DFT results

Co2VO5 [C2/c]; r2SCAN+U; shear modulus 53 GPa; Young's modulus 138 GPa